First-principles data

compound, symmetry, system, functional, remark, result, experimental value
Cu2CaO4, #88, -, HSE06, -, "aa component of the lattice thermal conductivity tensor at 300 K (phonon Boltzmann equation, DFT-HSE06) 12.79 W/m-K; κL along b at 300 K (BTE, HSE06) 12.79 W/m-K; lattice part of the thermal conductivity parallel to c at 300 K (Boltzmann transport theory, HSE06 hybrid DFT) 18.65 W/m-K; MFP below which phonons contribute 50% of κ_lat at 300 K (HSE06, BTE) 54.6 nm; average isotopically pure lattice thermal conductivity at 300 K (BTE, HSE06) 14.91 W/m-K; 4ph share of the total scattering rate of heat-carrying phonons at 300 K (HSE06 phonon BTE) 4.1 %", -
Zn4La, #63, -, r2SCAN, -, theoretical energy band gap 0.0 eV, -
Rh6La2B, #225, -, linear response in r2SCAN, -, total EPC strength 0.39, -
Pt3Ba4O9, #1, -, HSE06, -, theoretical energy band gap 3.4 eV, -
defect chalcopyrite CdIn2Te4, I-4, (102) surface, r2SCAN+rVV10, -, surface formation energy 0.5 J m⁻², -
CdHgSeS, #160, "temperature: 300, mass of: Hg, mass: 65.4", "Boltzmann equation in r2SCAN, with Hg's mass set to 65.4", -, "average lattice thermal conductivity at 300 K (BTE, r2SCAN) with the atomic mass of one element changed 1.89 W/m-K; largest principal value of the r2SCAN BTE lattice thermal conductivity tensor at 300 K with the mass of one element artificially altered 1.89 W/m-K; lattice thermal conductivity along the least conductive direction at 300 K (BTE, r2SCAN, one element's atomic mass modified) 1.89 W/m-K; r2SCAN-BTE phonon thermal conductivity anisotropy factor (highest/lowest direction) at 300 K after changing the atomic mass of one element 1.00; direction-averaged κL at 300 K without isotope scattering (r2SCAN phonon BTE, modified atomic mass for one element) 1.89 W/m-K; mean relative phonon linewidth at 300 K (BTE, r2SCAN, one element's mass changed) 7.35 %", -
InBiS3, #62, "temperature: 600, bands: hse06, carriers: holes, doping: 19", phonons at Γ and the response to a field (r2SCAN+rVV10), -, static dielectric constant εs (AMSET input) 28.1; effective polar-mode energy Epo 27 meV, -
SnSc5Te5(20-1) surface, #12, -, r2SCAN+rVV10, -, surface formation energy 0.6 J m⁻², -
Ti3O2, #167, -, r2SCAN, -, G 120 GPa; Young's modulus E 304 GPa, -
Zn3BeS4, I-42m, (102) surface, r2SCAN, -, E_vac − E_VBM 6.4 eV, -
V2Nb4Si5, #72, -, r2SCAN, -, compression modulus 204 GPa, -
ordered Cd0.25Zn0.75Se, #215, -, HSEsol, -, εs 9, -
Bi6TeO12, #148, -, G0W0 with spin-orbit coupling, -, theoretical energy band gap 3.6 eV, -
FeNi2SbO6, #146, -, "r2SCAN+U, with HSE06's ε∞", -, εs 12, -
rock-salt VC, #225, -, "phonons alone in r2SCAN, at 300 K", -, "r2SCAN electron mean free path at 300 K, including any spin-orbit correction 1.9 nm; resistivity due to electron-phonon scattering at 300 K 34.71 μΩ·cm", resistivity = 150 μΩ cm
Al2BaO4(10-10) surface, #173, -, r2SCAN, -, surface formation energy 1.5 J m⁻², -
MoHgO4, #15, -, HSE06, -, theoretical minimum direct band gap 3.74 eV, -
Tm2PbS4, #62, -, HSE06, 4f moments left out, magnetic moment 0.0 μB per atom, -
GeSb2Se4, #160, -, HSE06, -, theoretical energy band gap 0.3 eV, -
NiNaIO6, #149, -, r2SCAN, -, ΔEf -0.8 eV/atom, -
CaCuAs, Pnma, (101) surface, r2SCAN, -, surface formation energy 0.8 J m⁻², -
ZrSc4N5, #71, -, r2SCAN, -, compression modulus 224 GPa, -
NbRh2, Cmmm, -, "phonons alone in r2SCAN, at 300 K", -, electron MFP at 300 K from r²SCAN 7.9 nm, -
defect chalcopyrite ZnGa2S4, I-4, (101) surface, r2SCAN+rVV10, may be polar, surface formation energy 0.7 J m⁻², -
cavoite (V3CaO7), -, temperature: 300, HSE06, without scattering by spins, "lattice thermal conductivity (LTC) along the highest-LTC direction, HSE06-BTE, 300 K 6.60 W/m-K; average isotopically pure lattice thermal conductivity at 300 K (BTE, HSE06) 5.05 W/m-K; aa component of the lattice thermal conductivity tensor at 300 K (phonon Boltzmann equation, DFT-HSE06) 2.01 W/m-K; κL along b at 300 K (BTE, HSE06) 6.60 W/m-K; lattice part of the thermal conductivity parallel to c at 300 K (Boltzmann transport theory, HSE06 hybrid DFT) 6.33 W/m-K", -
CdS(11-20) surface, #186, -, r2SCAN, -, E_vac − E_VBM 6.3 eV, CdS (phase not stated): ionisation energy = 7.26 eV (photothreshold)
LiNiRhF6, P42nm, -, Boltzmann equation in r2SCAN+U, without scattering by spins, "κL,max/κL,min (r2SCAN+U, 300 K) 1.17; lattice thermal conductivity along the least conductive direction at 300 K (r2SCAN+U) 6.63 W/m-K; r2SCAN+U BTE lattice thermal conductivity κ_lat at 300 K, averaged over x, y and z 7.01 W/m-K", -
Mn2BaSi2O7, #15, -, r2SCAN+U, -, compression modulus 67 GPa, -
In4Te3, #58, -, PBEsol, -, crystal density 6.42 g/cc; signed distance to the hull of all other phases (positive above) 2 meV/atom, -
Ag2CuSbTe4, I-42m, (211) surface, r2SCAN, -, surface formation energy 0.2 J m⁻², -
Y2Bi, P4/nmm, -, r2SCAN+rVV10, the magnetic order is undecided, magnetic moment 0.1 μB per atom, -
Ga10CdO16, #160, -, r2SCAN, -, crystal density 6.11 g/cc; signed distance to the hull of all other phases (positive above) 27 meV/atom; cohesive energy 4.74 eV/atom, -